Computed values

We ran r²SCAN on the (1 0 0) tetragonal SrAu2Al2 surface (#129) (SrAu2Al2 termination above SrAu2Al2) and found that its surface formation energy is 1.0 J/m2. We ran r²SCAN on the (10-10) hexagonal MnNb3Se6 surface (#182) (a half layer of Nb2Se4 termination above MnNb2Se4) and found that its average surface stress (f_xx + f_yy)/2 (positive in tension) is 0.2 N/m. We ran r²SCAN on the (0 0 1) tetragonal Ti2MnCoRh2Ga2 surface (#115) (TiGa termination above CoRh) and found that its work function Φ is 3.9 eV. When monoclinic Pr2(HPO3)3·H2O (#14) is calculated with r²SCAN, the minimum hydrogen–oxygen bond distance d_min is 0.98 Å, the minimum hydrogen–phosphorus bond distance d_min is 1.40 Å, the minimum phosphorus–oxygen bond distance d_min is 1.50 Å and the minimum praseodymium–oxygen bond distance d_min is 2.35 Å. We ran HSE on the (V_Zn + V_Zn) complex in monoclinic IGZO (#10) (ordered arrangement of the alloy atoms) (remark: v_Zn–v_Zn can rearrange into a lower defect; the host may rearrange around v_Zn(+1); a lower state of v_Zn(+1) may be missing) and found that its binding energy E_b (positive if bound) for V_Zn²⁻ + V_Zn⁺ -> (V_Zn–V_Zn)⁻ is 1.44 eV. We ran HSE on a La_Ca center in tetragonal lithium calcium germanate (#121) and found that its (-/+) level relative to the valence band maximum is 5.25 eV and its (-/+) level's depth below the conduction band minimum is 0.92 eV. When a F_i center in cubic YInF6 (#225) is calculated with r2SCAN with HSE06 band edges, the ZPL energy for electron capture by the 0 charge state is 5.56 eV, the E_rel (e⁻ capture at q = 0) is 2.77 eV, the mean phonon energy of the q → q − 1 electron-capture transition with q = 0 is 52 meV, the lower-bound estimate of the Huang–Rhys parameter S for electron trapping in charge state 0 is 53.4, the classical barrier for nonradiative electron capture in the 0 charge state is 0.70 eV and the emission peak energy for radiative electron capture in charge state 0 is 2.79 eV. We ran HSE on a random substitutional alloy of MoS0.233Te1.767 (#194) and found that its K-valley conduction band energy relative to the VBM is 1.39 eV. When the (100) surface of FeNF2 (C2/m) (ending in N over N, from the bulk band edges) is calculated with r2SCAN+U+rVV10, the ionization potential is 6.3 eV. We ran r²SCAN on the (F_O + Ca_Hf) complex in monoclinic hafnia (#14) and found that its metastable acceptor ionization energy (-/0) is 0.04 eV. We ran r²SCAN on the (11-22) trigonal Ti3O surface (#163) (3 Ti termination above 2 O) and found that its surface formation energy is 2.0 J/m2. We ran HSE on a S_Sn center in 4H-tin disulfide (remark: further charges may be stable) and found that its (0/+) level relative to the valence band maximum is 0.25 eV and its donor ionization energy (0/+) is 1.90 eV.